{"formula": "AgZn2", "sg": "I4/mcm", "xc": "DFT-PBEsol", "remark": "without LO-TO splitting", "ω_max(Γ) [cm^-1]": 244}
{"formula": "Mg2FeBr6", "sg": "Fm-3m", "xc": "DFT (LDA)", "remark": "doubtful: it includes the strain energy of another functional's geometry", "formation enthalpy [eV atom⁻¹]": -0.91}
{"formula": "VGeSi", "sg": "P4/nmm", "xc": "DFT (r2SCAN)", "bulk modulus K [GPa]": 160}
{"formula": "IrCuAl2", "sg": "P4/mmm", "xc": "DFT-PBEsol", "ρ × λ (directional average) [10⁻¹⁶ Ω m²]": 12.73, "ρλ perpendicular to the c-axis [10⁻¹⁶ Ω m²]": 17.09, "ρ0 × λ (∥ c) [10⁻¹⁶ Ω m²]": 8.432, "Poisson's ratio (Voigt–Reuss–Hill average)": 0.302, "polycrystalline longitudinal sound velocity [km s⁻¹]": 5.448, "S-wave velocity of the polycrystalline material [km s⁻¹]": 2.899}